Ti3Ni4Ga (P4/mmm) / r²SCAN / reflectivity at 450 nm: 50 % / reflectivity at 550 nm: 47 % / reflectivity at 633 nm: 43 % / reflectivity at 650 nm: 42 %
YNi$_{2}$ (P6/mmm) / r²SCAN / reflectivity at 450 nm: 58 % / reflectivity at 550 nm: 59 % / reflectivity at 633 nm: 57 % / reflectivity at 650 nm: 56 %
Y$_{2}$Zn$_{3}$In$_{3}$ (Pmmm) / r²SCAN / reflectivity at 450 nm: 68 % / reflectivity at 550 nm: 69 % / reflectivity at 633 nm: 68 % / reflectivity at 650 nm: 68 %
CrPd$_{3}$H (Pm$\bar{3}$m) / r²SCAN / reflectivity at 450 nm: 42 % / reflectivity at 550 nm: 42 % / reflectivity at 633 nm: 52 % / reflectivity at 650 nm: 54 %
ordered ScIn$_{0.5}$Al$_{0.5}$ (P4/mmm) / r²SCAN / reflectivity at 450 nm: 49 % / reflectivity at 550 nm: 47 % / reflectivity at 633 nm: 50 % / reflectivity at 650 nm: 50 %
SrRh2Ga2B (P4/mmm) / r²SCAN / reflectivity at 450 nm: 43 % / reflectivity at 550 nm: 40 % / reflectivity at 633 nm: 39 % / reflectivity at 650 nm: 43 %
Pt5AgP (P4/mmm) / r²SCAN / reflectivity at 450 nm: 56 % / reflectivity at 550 nm: 63 % / reflectivity at 633 nm: 67 % / reflectivity at 650 nm: 67 %
Zr$_{5}$GeBi$_{3}$ (P6$_{3}$/mcm) / r²SCAN / reflectivity at 450 nm: 45 % / reflectivity at 550 nm: 48 % / reflectivity at 633 nm: 52 % / reflectivity at 650 nm: 53 %
TaCo3 (I4/mmm) / r²SCAN / reflectivity at 450 nm: 60 % / reflectivity at 550 nm: 59 % / reflectivity at 633 nm: 57 % / reflectivity at 650 nm: 57 %
SnP$_{2}$ (Pa$\bar{3}$) / r²SCAN / reflectivity at 450 nm: 48 % / reflectivity at 550 nm: 47 % / reflectivity at 633 nm: 48 % / reflectivity at 650 nm: 46 %
LaAgAl2 (Cmcm) / r²SCAN / reflectivity at 450 nm: 50 % / reflectivity at 550 nm: 51 % / reflectivity at 633 nm: 52 % / reflectivity at 650 nm: 52 %
SrYRh$_{2}$In$_{4}$ (Amm2) / r²SCAN / reflectivity at 450 nm: 50 % / reflectivity at 550 nm: 46 % / reflectivity at 633 nm: 52 % / reflectivity at 650 nm: 52 %
Y$_{2}$TiPd$_{9}$ (P4/mmm) / r²SCAN / reflectivity at 450 nm: 54 % / reflectivity at 550 nm: 51 % / reflectivity at 633 nm: 57 % / reflectivity at 650 nm: 58 %
SrMg$_{2}$IrGa (P4/mmm) / r²SCAN / reflectivity at 450 nm: 45 % / reflectivity at 550 nm: 39 % / reflectivity at 633 nm: 36 % / reflectivity at 650 nm: 36 %
Pd$_{2}$Pt$_{8}$In (C2/m) / r²SCAN / reflectivity at 450 nm: 66 % / reflectivity at 550 nm: 71 % / reflectivity at 633 nm: 73 % / reflectivity at 650 nm: 73 %
Ti$_{3}$NiC (Cmcm) / r²SCAN / reflectivity at 450 nm: 44 % / reflectivity at 550 nm: 45 % / reflectivity at 633 nm: 55 % / reflectivity at 650 nm: 56 %
La$_{2}$Rh$_{2}$Zn$_{3}$ (C2/m) / r²SCAN / reflectivity at 450 nm: 50 % / reflectivity at 550 nm: 52 % / reflectivity at 633 nm: 52 % / reflectivity at 650 nm: 52 %
BaLaMn$_{2}$O$_{6}$ (P4/mmm) / r2SCAN+U / reflectivity at 450 nm: 8 % / reflectivity at 550 nm: 14 % / reflectivity at 633 nm: 21 % / reflectivity at 650 nm: 22 %
Sr$_{2}$NiNbO$_{6}$ (I4/m) / r2SCAN+U / reflectivity at 450 nm: 16 % / reflectivity at 550 nm: 11 % / reflectivity at 633 nm: 14 % / reflectivity at 650 nm: 14 %
CePtSi$_{2}$ (Cmcm) / r²SCAN / reflectivity at 450 nm: 46 % / reflectivity at 550 nm: 49 % / reflectivity at 633 nm: 50 % / reflectivity at 650 nm: 50 %
ScGa (I4$_{1}$/amd) / r²SCAN / reflectivity at 450 nm: 41 % / reflectivity at 550 nm: 44 % / reflectivity at 633 nm: 58 % / reflectivity at 650 nm: 58 %
PtAu$_{5}$Zn$_{8}$ (I$\bar{4}$) / r²SCAN / reflectivity at 450 nm: 77 % / reflectivity at 550 nm: 80 % / reflectivity at 633 nm: 82 % / reflectivity at 650 nm: 82 %
HfRuAl$_{5}$ (P4/mmm) / r²SCAN / reflectivity at 450 nm: 43 % / reflectivity at 550 nm: 52 % / reflectivity at 633 nm: 54 % / reflectivity at 650 nm: 53 %
ScGeTe$_{3}$ (P2$_{1}$/m) / r2SCAN+rVV10 / reflectivity at 450 nm: 38 % / reflectivity at 550 nm: 36 % / reflectivity at 633 nm: 38 % / reflectivity at 650 nm: 37 %